An O atom (in Cl2MoO; bonded to Mo) of the adsorbed product of the step MoO2Cl2 → MoOCl2* + O* on pristine Pt(111) (surface coverage 0.94 nm⁻²) was studied in PBEsol ΔSCF on r2SCAN+rVV10 geometries (remark: not checked against measurements; the program warned about the relaxation's electronic state; the product may have lower forms), where its O 1s binding energy shift relative to O bonded to Mo in gas-phase MoO2Cl2 (work function of the adsorbate-free surface added) equals -2.37 eV. A Zn atom (bonded to 4 O; 2.27 Å from the defect) at interstitial H (charge -1; as a hydroxyl; nearest metals Zn at 2.3 Å, Ga at 2.3 Å, Ga at 2.5 Å, Ga at 3.2 Å and Zn at 3.3 Å) in amorphous ternary oxide containing gallium and zinc in a mole ratio of 1 to 1 was studied in LAK on r2SCAN geometries (remark: such values missed their lab check; a learned potential made the glass; it may ionize in a larger cell; metals trap two of the electrons, and in HSE06 such forms are almost never as stable as charge +1; includes a lasting rearrangement of the glass), where its ⁶⁷Zn C_Q equals -22.1 MHz. An O atom (bonded to 4 In; to 3 In and 1 Zn without the defect; 3.95 Å from the defect) at interstitial H (charge +1; as a hydroxyl; nearest metals Zn at 2.4 Å, In at 2.7 Å, In at 2.9 Å, In at 2.9 Å and In at 2.9 Å) in amorphous mixed oxide of indium, gallium and zinc in the atomic proportions 5:1:3 was studied in r2SCAN (remark: such values missed their lab check; a learned potential made the glass; includes a lasting rearrangement of the glass), where its ¹⁷O quadrupole coupling constant (C_Q) equals 2.30 MHz and its quadrupolar asymmetry parameter ηQ equals 0.48. Within DD-r2SCAN, an O–vacancy defect pair (O_N–V_N) in BN [F-43m, no. 216] (most stable configuration of each charge state) (remark: not checked against measurements) is found to have a V_rel (q = 0) of -0.9 Å^3, a minimum dE_f/dε over defect orientations for biaxial tensile strain in the (001) plane, charge state 0 of 1 meV/%, a biaxial strain coefficient of the defect formation energy ((001) plane, tensile positive), highest value over all orientations, charge state 0 of 102 meV/%, a lowest slope of formation energy vs. tensile strain among defect orientations, uniaxial stress along [110], charge 0 of -164 meV/% and a strain derivative of the defect formation energy for uniaxial stress along [110] (tensile strain positive), charge state 0, maximum over defect orientations of 164 meV/%. An O atom (bonded to 1 In and 2 Ga; 3.39 Å from the defect) at an O vacancy holding one H (charge +1; as H on metal; the missing O was bonded to 1 In, 1 Ga and 2 Zn; nearest metals Ga at 1.9 Å, Zn at 2.0 Å, In at 2.1 Å, Zn at 2.6 Å and Ga at 3.5 Å) in amorphous InGaZnO4 quenched at 270 K/ps was studied in r2SCAN (remark: not checked against measurements; a learned potential made the glass; without the cell's charged background, about 0.2 eV higher per unit of positive charge; with the core hole its sign may differ), where its initial-state O 1s core-level shift (CLS) from the mean O binding energy in the defect-free film equals -0.09 eV and its initial-state O 1s core-level shift (CLS) from the same atom's binding energy in the pristine structure equals -0.08 eV. Within HSE06 + transition-state theory with a kT/h prefactor, a regular O atom near the interface of amorphous Al2O3 on ZnO(11-20) (0.8 Å into the amorphous Al2O3 from interface 2, total charge +1, reaction: O-H → H on another O, sought towards the channel's middle) (remark: one path at one site in one model; not checked against measurements) is found to have a base-10 logarithm of the zero-point-corrected forward rate in s⁻¹ at 125 °C of -0.7 and a base-10 logarithm of the zero-point-corrected forward rate in s⁻¹ at 400 °C of 5.1. Within CCSD(T)//ωB97X-D3(BJ), the gas-phase abstraction MoO2Br2 + SiCl3 → MoO2Br + SiBrCl3 (remark: the same calculation in ωB97M-V missed its lab check on transition metals' reaction enthalpies) is found to have an enthalpy of reaction at 298 K of -35.1 kJ mol⁻¹. Within rev-vdW-DF2//r2SCAN+rVV10, the reaction Al* + 3 F* + CH3OH(g) → Al vacancy + AlF2(OCH3)(g) + HF(g) at a top Al atom (originally bonded to 2 O and 2 F) on amorphous Al2O3 with 7.2 F per nm² (1.11 nm² cell) (remark: r2SCAN+rVV10 missed its lab check on which materials etch; one patch of a glass that a learned potential made; the surface is metastable, as it has a lower form) is found to have an overall reaction energy per atom removed of 3.22 eV.